Simulation summary

With r2SCAN+rVV10 shifted to the HSE06 gap, we obtain for C12H13BF2O4 (P-1, #2) a theoretical onset above band gap of 0.04 eV, an onset of direct absorption at 10 per μm of 3.52 eV, a direct absorption at 589 nm of 0.00 per μm and an efficiency of an ideal solar cell 0.5 μm thick by direct absorption of 1.2 %. Calculations on Cu4Zn (I4/m, #87) with r2SCAN yield a mean Bader charge (Cu) of -0.06 e and a mean Bader charge (Zn) of 0.24 e. With r2SCAN, we obtain for barium copper sulfur fluoride (P4/nmm, #129) an electrons per atom (filled shells, Ba 5p) of 5.9, a band centre from the valence band top (filled shells, Ba 5p) of -12.89 eV, an electrons per atom (filled shells, Cu 3d) of 9.8, a band centre from the valence band top (filled shells, Cu 3d) of -1.88 eV, an electrons per atom (filled shells, S 3p) of 5.1 and a band centre from the valence band top (filled shells, S 3p) of -3.60 eV. Calculations on Sr2SnSeS3 (Ama2, #40) with r2SCAN+rVV10 yield an electron mass (along c) of 0.46 m_e, an electron mass (along b) of 0.54 m_e and an electron mass (along a) of 0.57 m_e. Calculations on SrMg3Zn3 (P63/m) with r2SCAN yield an absorption of a small sphere in water (400 to 700 nm) of 13 μm²/μm³ and an absorption of a small sphere in water (700 to 1350 nm) of 3.0 μm²/μm³. With r2SCAN, we obtain for Zr5Pd (Cmmm, #65) a formation energy of -0.2 eV/atom. With r2SCAN, we obtain for Ni7SiAs2P2 (I4/mmm) an absorption of a small sphere in water (400 to 700 nm) of 15 μm²/μm³ and an absorption of a small sphere in water (700 to 1350 nm) of 3.3 μm²/μm³. Calculations on Rh4PdGa3 (P4/mmm) with r2SCAN yield a bulk modulus of 210 GPa. Calculations on Ba2AgOsO6 (I4/m, #87) with r2SCAN yield a distance to the next valence band of its spin of 0.38 eV. Calculations on CaYPuO6 (P-31c, #163) with r2SCAN yield an effective density of valence states at 300 K of 2.3e+20 per cm³, a distance to the next valence band of its spin of 0.10 eV and a distance to the valence top of the other spin of 0.12 eV. With r2SCAN, we obtain for BaPdUO6 (P-31c, #163) an electrons per atom (filled shells, Ba 5p) of 5.9, a band centre from the valence band top (filled shells, Ba 5p) of -10.72 eV, an electrons per atom (filled shells, Pd 4d) of 7.8, a band centre from the valence band top (filled shells, Pd 4d) of -3.94 eV, an electrons per atom (filled shells, U 6d) of 1.7 and a band centre from the valence band top (filled shells, U 6d) of -3.82 eV. Calculations on Eu2Rh5B4 (Fmmm, #69) with r2SCAN yield a mean Bader basin volume (Eu) of 17.6 Å³, a mean Bader basin volume (Rh) of 16.6 Å³ and a mean Bader basin volume (B) of 8.9 Å³. Calculations on PdIrTe4 (P2/m, #10) with r2SCAN+rVV10 yield an electrons per atom (filled shells, Pd 4d) of 9.1, a band centre from the Fermi level (filled shells, Pd 4d) of -3.68 eV, an electrons per atom (filled shells, Ir 5d) of 8.1, a band centre from the Fermi level (filled shells, Ir 5d) of -2.88 eV, an electrons per atom (filled shells, Te 5s) of 1.9 and a band centre from the Fermi level (filled shells, Te 5s) of -11.60 eV. With r2SCAN, we obtain for V3Fe3Al2 (R3m, #160) a colour CIELAB (L*) of 83, a colour CIELAB (a*) of -1, a colour CIELAB (b*) of -1 and a colour CIELAB (C*) of 2. With r2SCAN, we obtain for Sc2Ir6P (Fm-3m) a reflectance (450 nm) of 55 %, a reflectance (550 nm) of 63 %, a reflectance (633 nm) of 57 % and a reflectance (650 nm) of 57 %. With r2SCAN, we obtain for TiP4 (C2/c, #15) a Curie Weiss temperature of -141 K. Calculations on Sc3ZnO (Pm-3m, #221) with r2SCAN yield a nearest neighbours (Sc–O) of 2.17 Å and a nearest neighbours (Sc–Zn) of 3.07 Å. With r2SCAN, we obtain for HfCrMn (Imma, #74) a log moment slope with log volume of 1.81 and a hydrostatic bulk modulus of 94.8 GPa. With r2SCAN, we obtain for LaWBO6 (P21, #4) a field gradient Vzz (B) of 2.71 ×10²¹ V/m², a field gradient's asymmetry (B) of 0.51, a quadrupole coupling size (B) of 2.66 MHz and a highest NQR line (B) of 1.39 MHz. With r2SCAN, we obtain for AgPd2AuO4 (P2/m, #10) a volume of 13 Å³/atom. With r2SCAN, we obtain for Ca8Rh2Ga (Cm, #8) a states at the Fermi level of 0.82 per eV per atom. With r2SCAN, we obtain for CaFeNiAs2 (I-4m2, #119) a field gradient Vzz (Ni) of 0.27 ×10²¹ V/m², a field gradient's asymmetry (Ni) of 0.06, a quadrupole coupling size (Ni) of 1.05 MHz, a highest NQR line (Ni) of 0.523 MHz, a field gradient Vzz (As) of 9.53 ×10²¹ V/m² and a field gradient's asymmetry (As) of 0.40. Calculations on C2H12Br4HgN6 (C2/c) with r2SCAN+rVV10 shifted to the HSE06 gap yield an onset of direct absorption at 1 per μm of 4.07 eV, a theoretical onset above band gap of 0.04 eV, an onset of direct absorption at 10 per μm of 4.31 eV, a direct absorption at 589 nm of 0.00 per μm and an efficiency of an ideal solar cell 0.5 μm thick by direct absorption of 0.0 %. With r2SCAN, we obtain for ThPt3Si (I4mm, #107) an electrons per atom (filled shells, Si 3p) of 2.7 and a band centre from the Fermi level (filled shells, Si 3p) of -4.76 eV.